Compound	Space group	Case	expt.	Theory	Remark	Result
CaRu6P4	P-6m2	-	-	PBEsol	-	density of states within about 0.4 eV of the Fermi level 0.581 states/eV per atom
RbNaHg2Br6	R-3	(11-20) surface, 14.2 Å film	-	PBEsol+D3	doubtful: it includes the strain energy of another functional's geometry	surface energy 0.28 J/m²
La2IrRhAu	Pm	-	-	r2SCAN-L	-	volume 23.7 Å³ per atom
In8PAs3Sb4	R3m	neutral Sb-on-As antisite (site 2 of 3), 48-atom cell, from the pure elements	-	MS1	doubtful: it includes the strain energy of another functional's geometry	defect formation energy 0.29 eV
LaRh2NiGa4	R-3m	(10-10)-oriented surface, 6.0 Å slab	-	HSE06	doubtful: it includes the strain energy of another functional's geometry	surface energy 1.54 J/m²
PuBr3	Cmcm	Cd substituting for Pu, 1 in 6	-	HSEsol	-	net spin moment of the cell 24 μB; largest spin moment on one atom 4.752 μB
TiPd	P4/mmm	(110) surface, 21.7 Å film	-	MACE-MPA-0 (machine-learned potential)	-	surface energy 1.73 J/m²
MgPtAs	F-43m	Mg_Pt[0] center, periodic cell with 48 atoms	-	r2SCAN	-	density of states within about 0.4 eV of the Fermi level 0.395 states/eV per atom
NbFeNiGa	I-4m2	-	-	HSE06	-	calculated band gap 0.00 eV
bridgmanite (magnesium metasilicate)	Pnma	Sn_Si center, 12.5% Sn-doped	undoped MgSiO3 (enstatite, Pbca): band gap = 8.8 eV (300 K, normal-incidence specular reflectance)	TPSS	-	calculated widest gap near the Fermi level 5.276 eV; calculated gap between filled and empty levels 5.276 eV
Ge10SiC	Cm	neutral Si interstitial, 36-atom cell, from the pure elements	-	PET-MAD-S 1.6 (machine-learned potential)	-	defect formation energy 1.36 eV
Ni5Si	Pmmn	(001)-oriented surface, 9.8 Å slab	-	PBEsol	-	density of states within about 0.2 eV of the Fermi level 1.267 states/eV per atom; spin polarisation near the Fermi level -34.26 %; largest spin moment on one atom 0.308 μB